DFT results

With transition-state theory on optB88-vdW//r2SCAN+rVV10, we obtain for the reaction Ru(tmm)(CO)3 → Ru(tmm)(CO)2* + CO* (Ru(tmm)(CO)3 = tricarbonyl(trimethylenemethane)ruthenium) at a full inhibitor layer of (dimethylamino)dimethyl(octyl)silane (bound by SiMe2(nOct)(NMe2) → SiC12H28N* + ½ H2; 1.1 per nm²) on bare (100) face of TiN (A = 1.78 nm², P = 10 Pa) (remark: not checked against measurements; from a constrained structure, not a true saddle; other bonds change too; the product can fall back, so it assumes a further step that takes 1 s; the top may be a constrained point on the way into the layer; with estimated vibrations) a log10 of net reaction events per site per second at 150 °C, disregarding competing reactions of -6.6, a log10 of net reaction events per site per second at 250 °C, disregarding competing reactions of -7.7 and a log10 of net reaction events per site per second at 350 °C, disregarding competing reactions of -8.6.
Calculations on the reaction O-[C3H9Si]* + HfCp(OMe)3 → O-Hf(C5H5)(OMe)2* + [C3H9Si]OMe (HfCp(OMe)3 = (cyclopentadienyl)trimethoxohafnium) at a full inhibitor layer of (dimethylamino)trimethylsilane (bound by SiMe3(NMe2) + H* → SiC3H9* + C2H7N; 2.5 per nm²) on non-crystalline HfO2 with 6.7 surface OH groups per square nanometer (A = 1.19 nm², P = 10 Pa) with transition-state theory on ωB97M-V//r2SCAN+rVV10 (remark: not checked against measurements; from a constrained structure, not a true saddle; one patch of a glass that a learned potential made; the separated products may be too high; with estimated vibrations) yield a log10 of net reaction events per site per second at 150 °C, disregarding competing reactions of -8.9, a log10 of net reaction events per site per second at 250 °C, disregarding competing reactions of -8.6 and a log10 of net reaction events per site per second at 350 °C, disregarding competing reactions of -8.4.
Calculations on the reaction Hf(OiPr)4 → C12H27HfO4* + H* (by C-H scission; Hf(OiPr)4 = tetraisopropoxohafnium) at a full inhibitor layer of acetylacetone (enol) (bound by Hacac → C5H7O2* + ½ H2; 2.7 per nm²) on bare (111) face of copper (A = 1.48 nm², P = 10 Pa) with transition-state theory on rev-vdW-DF2//r2SCAN+rVV10 (remark: not checked against measurements; a product has no bond to the surface, and might desorb; an unconfirmed saddle; assumes that the H is carried off; the inhibitors move aside, over an unknown barrier; with estimated vibrations) yield a log10 of net reaction events per site per second at 150 °C, disregarding competing reactions of -5.0, a log10 of net reaction events per site per second at 250 °C, disregarding competing reactions of -4.8 and a log10 of net reaction events per site per second at 350 °C, disregarding competing reactions of -4.5.
With transition-state theory on rev-vdW-DF2//r2SCAN+rVV10, we obtain for the reaction Ru(tmm)(CO)3 → Ru(tmm)(CO)3* (between the inhibitors; Ru(tmm)(CO)3 = tricarbonyl(trimethylenemethane)ruthenium) at a full inhibitor layer of butyl(dimethylamino)dimethylsilane (bound by SiMe2(nBu)(NMe2) → SiC8H20N* + ½ H2; 1.9 per nm²) on bare (0001) face of ruthenium (A = 1.57 nm², P = 10 Pa) (remark: not checked against measurements; from a constrained structure, not a true saddle; the inhibitors move aside, over an unknown barrier; the top may be a constrained point on the way into the layer; with estimated vibrations) a log10 of net reaction events per site per second at 150 °C, disregarding competing reactions of -4.1, a log10 of net reaction events per site per second at 250 °C, disregarding competing reactions of -3.6 and a log10 of net reaction events per site per second at 350 °C, disregarding competing reactions of -3.3.
Calculations on the reaction [C8H17O3P]H* + HfCl4 → [C8H17O3P]HfCl3* + HCl at a full inhibitor layer of octylphosphonic acid (bound by OctPO3H2 + OH* → PC8H18O3* + H2O; 4.1 per nm²), less one molecule per cell, on amorphous SiO2 with 4.1 OH per nm² (1.45 nm² cell, gas at 10 Pa) with transition-state theory on r2SCAN+rVV10 (remark: not checked against measurements; a higher saddle may lie on the way; from a constrained structure, not a true saddle; one patch of a glass that a learned potential made; the products lie above the transition state; the reference layer relaxed to a lower form; the separated products may be too high; the slab has a lower form; with estimated vibrations) yield a log10 of net reaction events per site per second at 150 °C, disregarding competing reactions of 3.2, a log10 of net reaction events per site per second at 250 °C, disregarding competing reactions of 2.6 and a log10 of net reaction events per site per second at 350 °C, disregarding competing reactions of 2.2.
Calculations on the reaction MoO2(acac)2 → C10H13MoO6* + H* (by C-H scission; MoO2(acac)2 = bis(acetylacetonato)dioxomolybdenum) at a full inhibitor layer of acetylacetone (enol) (bound by Hacac → C5H7O2* + ½ H2; 2.7 per nm²), less one molecule per cell, on bare W(110) (1.48 nm² cell, gas at 10 Pa) with transition-state theory on r2SCAN+rVV10 (remark: not checked against measurements; assumes that the H is carried off; with estimated vibrations) yield a log10 of net reaction events per site per second at 150 °C, disregarding competing reactions of 4.2, a log10 of net reaction events per site per second at 250 °C, disregarding competing reactions of 4.1 and a log10 of net reaction events per site per second at 350 °C, disregarding competing reactions of 4.1.